First-principles data

Q: What does HSE06 ΔSCF on r2SCAN+rVV10 geometries give for a Hf atom (in C9H17HfN2O3; bonded to 2 N and 5 C, and to 2 O of the surface) of the adsorbed product of the step O-Hf(C5H5)(NMe2)2* + O3 → O-Hf(C5H5)(NMe2)(NMeCH2-OOOH)* (earlier: HfCp(NMe2)3 binds at O-H and loses NMe2 as HNMe2) on HfO₂(1̄11) (monoclinic, hydroxylated, 2.3 terminal OH nm⁻² + 2.3 bridging OH nm⁻²) (coverage 0.76 × 10¹⁴ cm⁻²) (remark: its lab check passed, but had no case like this; the product may have lower forms; less sure for a transition metal in a compound)?
A: The Hf 4f7/2 binding energy shift relative to the substrate peak is -0.14 eV.